[DFT-r2SCAN] ScAuAl (P-62c, no. 190): shortest Au–Al bond length = 2.62 Å, shortest Sc–Au bond length = 2.84 Å
[r²SCAN+rVV10 shifted to the HSE06 gap] ScInSe3 (Cmc21, no. 36): computed offset of the absorption onset above the band gap = 0.64 eV, direct absorption onset at α = 10 μm⁻¹ = 2.57 eV, α_direct at λ = 589 nm = 3.9 per μm, photovoltaic efficiency limit of a 0.5 μm film from direct optical transitions = 15.0 %
[DFT-r2SCAN] YMg5Ag6 (P2/m, no. 10): real part of the relative permittivity at 633 nm = -18, ε_2 at 633 nm = 15
[r²SCAN+rVV10 shifted to the HSE06 gap] RbLiGa2Br8 (R-3, no. 148): static refractive index n(0) = 1.84, high-frequency relative permittivity = 3.40, real refractive index (589 nm) = 1.88, double refraction at long wavelengths = 0.019, birefringence at a wavelength of 589 nm = 0.021, Abbe's number = 30
[DFT-r2SCAN] CoNiAs (P4/nmm, no. 129): ħω_p (intraband, unscreened) = 2.43 eV, ħω of the lowest plasmon = 19.29 eV, negative of the ratio of the real to the imaginary part of the permittivity at 633 nm = 0.10, solar absorptance of an opaque sample = 43 %, luminous transmittance of a 10 nm thick film = 24 %, average interband ε₂ between 800 and 2500 nm = 40
[DFT-r2SCAN] CaAg4Al (Cmmm, no. 65): principal component of the electric field gradient at the calcium site = 1.94 ×10²¹ V/m², EFG asymmetry parameter η at the Ca site = 0.34, Ca quadrupolar coupling constant C_Q (absolute value) = 1.92 MHz, highest NQR transition frequency for Ca = 0.406 MHz, principal component of the electric field gradient at the aluminum site = 1.07 ×10²¹ V/m², EFG asymmetry parameter η at the Al site = 0.20
[r²SCAN+U] Cs2Li3FeO4 (Ibam, no. 72): conduction-band density-of-states effective mass = 19 mₑ, effective density of states in the conduction band at 300 K = 2.1e+21 per cm³, spacing of the two lowest conduction bands in the spin channel of the CBM = 0.00 eV, hole effective mass m_h* = 27 mₑ, density of states effective mass of holes = 14 mₑ, N_v at 300 K = 1.3e+21 per cm³
[DFT-r2SCAN] La4Ir (I41/amd, no. 141): mean atoms-in-molecules (AIM) basin volume for La = 35.5 Å³, mean atoms-in-molecules (AIM) basin volume for Ir = 34.4 Å³